Computed values

compound & symmetry & functional & calculated band gap [eV] \\
\hline
La$_2$MgAu$_4$Al$_3$ & P$\bar{4}$m2, no. 115 & r2SCAN & 0.00 \\